DFT results

| Formula | Space group | System | Functional | Result |
|---|---|---|---|---|
| Ag2RhIrO4 | P-31m | temperature: 300, grain: 50 | Boltzmann equation in PET-MAD, on a structure that the potential relaxed and DFT didn't | average lattice thermal conductivity at 300 K for a grain size of 50 nm (BTE, machine-learning potential) 10.43 W m-1 K-1 |
| BaY₄Ge₃Si₂O₁₇ | P1̄ | - | DFT-HSE06 | computed minimum direct band gap 5.75 eV; theoretical density 4.57 g/cm^3; E_hull (compound itself excluded from the hull) 0 meV atom⁻¹ |
| CaZnTi₂O₆ | P4₂mc | - | r2SCANh | ε(0) 181 |
| CuAl3Se | R-3m | spin-orbit: if heavy | DFT-r2SCAN | r2SCAN resistivity of a square wire of width 8 nm at 300 K, including any spin-orbit correction 80.9 μΩ cm |